With r2SCAN-D4//ωB97X-D3(BJ), we obtain for the gas-phase dissociative ionization e⁻ + SiMe2(NiPr2) → SiMe2 + NiPr2⁺ (rearranged) + 2 e⁻ (remark: not checked against measurements) a 0 K thermochemical limit for the reaction of 8.10 eV. Calculations on the gas-phase dissociative ionization e⁻ + C6F14 → n-C3F7⁺ + n-C3F7 + 2 e⁻ (parent molecule: perfluorohexane) with r2SCAN-D4//ωB97X-D3(BJ) yield a 0 K thermochemical limit for the reaction of 12.44 eV. Calculations on the gas-phase dissociative electron attachment e⁻ + ZnEt2(NMe3) → ZnEt(NMe3) + C2H5⁻ with B2GP-PLYP-D3(BJ)//ωB97X-D3(BJ) (remark: not checked against measurements) yield a 0 K thermochemical limit for the reaction of 3.17 eV. Calculations on gas-phase dissociative attachment (e + Fe(O$_{2}$CH)$_{2}$ → O$_{2}$CH⁻ + Fe(O$_{2}$CH)) with B2GP-PLYP-D3(BJ)//ωB97X-D3(BJ) (remark: not checked against measurements; a ground state's spin is unsure) yield a 0 K thermochemical limit for the reaction of 1.49 eV.